Cs2RbCuSiTe4 [Cm] by r2SCAN meta-GGA → E_form -0.79 eV per atom
W3FeB3 [Cmcm, No. 63] by r2SCAN meta-GGA → bulk elastic modulus 337 GPa
BeZn8As6 [P21], temperature: 300 by HSE06 hybrid DFT → lattice thermal conductivity along the c axis at 300 K (BTE, HSE06) 1.66 W/(m K)
Na3Al3W2O12 [Ia-3d, No. 230] by r2SCAN meta-GGA → pressure coefficient of the mean refractive index 1.45 10⁻³ per GPa, largest stress-optical coefficient 3.87 per TPa, maximum acousto-optical figure of merit n⁶p²/(ρv³) for longitudinal sound waves 0.42 10⁻¹⁵ s³/kg, maximum Brillouin figure of merit n⁷p²/(ρv) 33.0 10⁻⁹ m² s/kg
(001) KBa2Bi2O7 surface [I4/mmm, No. 139] by r2SCAN meta-GGA → vacuum work function 2.47 eV
(100) MgAl2SiAs4 surface [I-4, No. 82] by r2SCAN+rVV10 → E_surf 1.04 J/m^2
Sc6WO12 [R-3, No. 148] by HSE06 hybrid DFT (remark: without LO-TO splitting) → top zone-centre optical mode 859 cm^-1
ZrZnPN [P3m1, No. 156] by r2SCANh → electronic contribution to the dielectric constant 12.36, frequency of the lowest Γ-point optical mode 117 cm^-1, maximum zone-center phonon frequency with LO-TO splitting 620 cm^-1